crystal; theory; remark; distance to the nearest Ta atom (at the easiest hop's saddle) [Å]; height above the clean surface's outermost atom (at the easiest hop's saddle) [Å]; Bader charge (at the easiest hop's saddle) [e]; magnitude of its Hirshfeld spin moment (at the easiest hop's saddle) [μB]
single W adatom on the Ta(110) surface alloy with 25 at.% Au in the outermost layer; r2SCAN+rVV10; the added element's arrangement is assumed; 2.37; 1.74; -0.21; 0.00